optB88-vdW//r²SCAN+rVV10 run on bare Ru(0001) slab, reaction C3H7O* → C3H6O + H* at a full inhibitor layer of isopropanol (bound by iPrOH → C3H7O* + ½ H2; 3.8 per nm²), supercell area of 1.57 nm² (remark: r2SCAN+rVV10 missed its lab check on layers' densities and losses) finished: reaction energy with products adsorbed = 0.24 eV, ΔE_rxn (separated products) = 1.09 eV, desorption energy E_des of the gas-phase product = 0.85 eV